Calculations on an O atom (bonded to 2 In and 1 Ga; 3.13 Å from the defect) at an O vacancy (charge 0; the missing O was bonded to 2 In and 1 Ga; nearest metals In at 1.5 Å, In at 1.8 Å, Ga at 2.2 Å, In at 3.6 Å and Ga at 3.7 Å) in amorphous multicomponent oxide with In, Ga and Zn cations in a mole ratio of 3:2:1 with r2SCAN meta-GGA (remark: such values missed their lab check; a learned potential made the glass; the structure isn't a minimum in HSE06) yield an oxygen-17 quadrupolar coupling C_Q of 5.41 MHz and an electric-field-gradient (EFG) asymmetry η of 0.16.